Simulation summary

## gas-phase dissociative ionization e⁻ + BCl(OtBu) → B(OtBu) + Cl⁺ + 2 e⁻
ωB97M-V//ωB97X-D3(BJ) results
remark: not checked against measurements
thermochemical threshold energy at 0 K: 15.99 eV

## gas-phase dissociative electron attachment e⁻ + Si(vinyl)F2 → Si(vinyl)F + F⁻
PBE0-D3(BJ)//ωB97X-D3(BJ) results
remark: not checked against measurements
thermochemical threshold energy at 0 K: 1.83 eV

## Cl⁺ fragment ion production via e⁻ + SiCl₂(C₂H₄) → SiCl(C₂H₄) + Cl⁺ + 2e⁻ in the gas phase
PBE0-D3(BJ)//ωB97X-D3(BJ) results
remark: not checked against measurements
thermochemical threshold energy at 0 K: 17.49 eV

## VO⁺ + H + 2e⁻ channel in electron ionization of gaseous V(O)H
CCSD(T)//ωB97X-D3(BJ) results
remark: not checked against measurements; some of this molecule's thresholds have a large triples correction
thermochemical threshold energy at 0 K: 9.79 eV

## electron-attachment-induced fragmentation of vapor-phase RuFCl₃ into RuFCl₂⁻ and neutral Cl
PBE0-D3(BJ)//ωB97X-D3(BJ) results
remark: not checked against measurements; a ground state's spin is unsure
thermochemical threshold energy at 0 K: -1.04 eV

## gas-phase ion-pair formation e⁻ + CoMe(CO) → CoMe⁻ + CO⁺ + e⁻
ωB97M-V//ωB97X-D3(BJ) results
remark: not checked against measurements; a ground state's spin is unsure
thermochemical threshold energy at 0 K: 14.90 eV

## gas-phase ion-pair formation e⁻ + Si2Me6 → SiMe3⁺ + SiMe3⁻ + e⁻
ωB97M-V//ωB97X-D3(BJ) results
remark: not checked against measurements
thermochemical threshold energy at 0 K: 8.62 eV

## the gas-phase ion-pair formation e⁻ + SnH(NMe2) → Sn(NMe2)⁺ + H⁻ + e⁻
PBE0-D3(BJ)//ωB97X-D3(BJ) results
remark: not checked against measurements
thermochemical threshold energy at 0 K: 8.38 eV

## O⁺ fragment ion production via e⁻ + RuOCl → RuCl + O⁺ + 2e⁻ in the gas phase
CCSD(T)//ωB97X-D3(BJ) results
remark: not checked against measurements; a large triples correction; a ground state's spin is unsure
thermochemical threshold energy at 0 K: 18.32 eV

## gas-phase dissociative electron attachment e⁻ + Cu(acac)(C2H4) → Cu(C2H4) + acac⁻, acac: acetylacetonato
PBE0-D3(BJ)//ωB97X-D3(BJ) results
remark: not checked against measurements
thermochemical threshold energy at 0 K: 1.96 eV

## gas-phase ion-pair formation e⁻ + GeMe3(SMe) → GeMe3⁺ + SMe⁻ + e⁻
PBE0-D3(BJ)//ωB97X-D3(BJ) results
remark: not checked against measurements
thermochemical threshold energy at 0 K: 7.89 eV

## gas-phase dissociative electron attachment e⁻ + B(OEt) → B⁻ + OEt
PBE0-D3(BJ)//ωB97X-D3(BJ) results
remark: not checked against measurements; a structure keeps a stray imaginary mode
thermochemical threshold energy at 0 K: 5.62 eV

## gas-phase dissociative attachment (e + Co(CO)(NO)(OH₂) → H₂O + Co(CO)(NO)⁻)
ωB97M-V//ωB97X-D3(BJ) results
remark: not checked against measurements; spin-contaminated
thermochemical threshold energy at 0 K: -0.76 eV

## ion-pair production in the gas phase (e + TaF₄(OH) → TaF₃(OH)⁺ + F⁻ + e)
PBE0-D3(BJ)//ωB97X-D3(BJ) results
remark: not checked against measurements
thermochemical threshold energy at 0 K: 9.64 eV

## the gas-phase dissociative ionization e⁻ + NSi2H6 → SiH3NSiH2⁺ + H + 2 e⁻, parent molecule: disilylaminyl radical
PBE0-D3(BJ)//ωB97X-D3(BJ) results
remark: not checked against measurements
thermochemical threshold energy at 0 K: 10.49 eV

## the gas-phase ion-pair formation e⁻ + CuCl(N2) → CuCl⁻ + N2⁺ + e⁻
CCSD(T)//ωB97X-D3(BJ) results
remark: not checked against measurements
thermochemical threshold energy at 0 K: 15.42 eV

## gas-phase dissociative electron attachment e⁻ + Hf(NMe2)(OH) → Hf(OH) + NMe2⁻
B2GP-PLYP-D3(BJ)//ωB97X-D3(BJ) results
remark: not checked against measurements
thermochemical threshold energy at 0 K: 3.58 eV

## dissociative ionization of gaseous W(CO)₂(NO) by electron impact to give W(CO)₂ + NO⁺ + 2 e⁻
r2SCAN-D4//ωB97X-D3(BJ) results
remark: not checked against measurements
thermochemical threshold energy at 0 K: 13.25 eV

## the gas-phase dissociative electron attachment e⁻ + TiCl(NH2) → Ti(NH2) + Cl⁻
ωB97M-V//ωB97X-D3(BJ) results
remark: not checked against measurements
thermochemical threshold energy at 0 K: 1.50 eV

## ion-pair production in the gas phase (e + NH₂F → NHF⁺ + H⁻ + e)
ωB97M-V//ωB97X-D3(BJ) results
remark: not checked against measurements; a ground state's spin is unsure
thermochemical threshold energy at 0 K: 14.69 eV

## gas-phase dissociative ionization e⁻ + GeH3(iPr) → GeH3 + iPr⁺ + 2 e⁻
PBE0-D3(BJ)//ωB97X-D3(BJ) results
remark: not checked against measurements
thermochemical threshold energy at 0 K: 10.27 eV

## gas-phase dissociative ionization e⁻ + InCl(NEtMe) → In(NEtMe) + Cl⁺ + 2 e⁻
r2SCAN-D4//ωB97X-D3(BJ) results
remark: not checked against measurements
thermochemical threshold energy at 0 K: 15.67 eV

## gas-phase dissociative ionization e⁻ + MoCp(CO)2(NO) → MoCp(CO)2 + NO⁺ + 2 e⁻
r2SCAN-D4//ωB97X-D3(BJ) results
remark: not checked against measurements
thermochemical threshold energy at 0 K: 13.37 eV

## electron-attachment-induced fragmentation of vapor-phase WHF₃ into WHF₂⁻ and neutral F
r2SCAN-D4//ωB97X-D3(BJ) results
remark: not checked against measurements; a ground state's spin is unsure
thermochemical threshold energy at 0 K: 4.63 eV